- cubic Cu₂PdPt(110) surface in #225, 10.5 Å film: HISS+SOC density of states within about 0.2 eV of the Fermi level 0.528 states/eV per atom
- Zr4Cu4AlGa3 in P-43m: r²SCAN+SOC formation energy -0.4 eV per atom
- LaCrAs2, (11-20) film, about 8 Å thick (on the ordered crystal's own axes), with Y for the outermost La: DFT (PBEsol) density of states within about 0.2 eV of the Fermi level 0.562 states/eV per atom, spin polarisation near the Fermi level 0.34 %, largest spin moment on one atom 3.257 μB
- hexagonal Sn₂IrLa₆(101̄0) surface in #189, 7.3 Å film: HISS work function 2.6 eV
- monoclinic Pd₆Ba₂BSb in #12, neutral Ba vacancy, 30-atom cell, from the pure elements: DFT (PBEsol) formation energy 3.6 eV
- YZn2Ga2 in I4/mmm, La substituting for Y, 20% La: DFT (r2SCAN) mean distance from the doped site to its 16 nearest neighbours 3.280 Å, change in volume per atom 1.936 %
- Ta2WVS8 in P-6m2: PBEsol+DMFT largest lasting moment of a d shell in the paramagnet 0.554 μB, largest instantaneous moment of a d shell 1.830 μB
- tetragonal ZnAgHf in #107, neutral interstitial H, 27-atom cell, from the pure elements: SCAN+rVV10 (remark: doubtful: it includes the strain energy of another functional's geometry) formation energy -0.3 eV
- trigonal Ga₅In₃Se₅S₃ in #156: r²SCAN+D3(BJ) lattice constant a 3.791 Å, lattice constant c 32.36 Å
- orthorhombic Ga₂Ni₂Sr in #67, Pd incorporated on the Ni sublattice (5-fold site), 1 in 12: DFT (PBEsol) density of states within about 0.4 eV of the Fermi level 0.596 states/eV per atom
- cubic SnAgMg(110) surface in #216, 18.2 Å film: DFT (r2SCAN) density of states within about 0.2 eV of the Fermi level 0.385 states/eV per atom
- ScPt4In3 in C2/m: hybrid DFT (HSE06) volume 18 Å³ per atom
- rhombohedral Zr₆CI₁₂ in #148, neutral I vacancy (2-fold site), 38-atom cell, from the pure elements: MACE-MPA-0 (machine-learned potential) formation energy 2.6 eV
- orthorhombic ZnRu₆Ti₅ in #71: DFT (r2SCAN) density of states within about 0.4 eV of the Fermi level 0.489 states/eV per atom
- Mg2BiO4 in I41/amd: optPBE-vdW density of states within about 0.4 eV of the Fermi level 0.284 states/eV per atom
- cubic Cu₂LiSi(110) surface in #225, 8.0 Å film: HSE12s theoretical band gap 0.0 eV